DFT results

Formula & Space group & Case & Theory & Result \\
\hline
Rb4LiCuAl2P4 & Pmm2 & - & r²SCAN+rVV10 & calculated band gap 0.27 eV \\
Ga2N8SbTaZn4 & Pm, #6 & - & r2SCAN & energy of formation -0.41 eV/atom \\
Hf2GaSnB2 (hafnium gallium tin boride) & Imm2, #44 & - & r2SCAN & net moment 0.00 μB/atom \\
C6N12O18SeTe2Y18 & P-31m, #162 & - & r2SCAN & density 4.74 g/cm³; energy above competing phases 29 meV/atom; cohesive energy 6.74 eV/atom \\
As7Si17Ti12 & Amm2, #38 & - & r2SCAN & bulk modulus 134 GPa \\
ZrNb2O7 & C2/c & - & r2SCAN & hole self-trapping energy 0.56 eV; depth of the self-trapped hole's level 1.71 eV \\
Ir (iridium) & C2/m, #12 & - & r2SCAN & energy of formation 0.08 eV/atom \\
Zn2SbN3 (zinc antimony nitride) & Imm2, #44 & (100) facet & the study of adsorption in HSE06 (starting from r²SCAN+rVV10's structures) & adsorption energy of S by HSE06 0.30 eV \\
MgHfTe3 & R-3 & - & r²SCAN+rVV10 & shear modulus 25 GPa; Young's modulus 64 GPa \\
intermetallic CaPtCu4 & P-6m2, #187 & (11-20) facet & r2SCAN & work function 3.90 eV \\
As3CdIn3Te & R3m, #160 & - & HSE06 & calculated band gap 0.50 eV \\
Mn3O18Te3Y2 & R-3c, #167 & - & HSE06 & calculated band gap with spin-orbit coupling 4.19 eV \\
1T-silicon ditelluride & - & - & r²SCAN+rVV10 & calculated band gap 0.00 eV \\
Mn2AlTe4 (manganese aluminum telluride) & Pnma, #62 & - & r2SCAN & shear modulus 16 GPa; Young's modulus 42 GPa \\
AlSiS3 & C2/m & - & HSE06 & calculated band gap 3.24 eV \\
intermetallic SrPd & Cmcm, #63 & - & r2SCAN & net moment 0.00 μB/atom \\